DFT results

- Ti2Rh4SiGe in Cmmm: PBEsol (remark: doubtful: it relaxed to a cell whose proportions differ from the given one's by over 8%) volume 13.6 Å³/atom
- tetragonal Na2NiBr5 in I4mm: r2SCAN (remark: doubtful: it relaxed to a cell whose proportions differ from the given one's by over 8%) net magnetic moment 0.12 μB/atom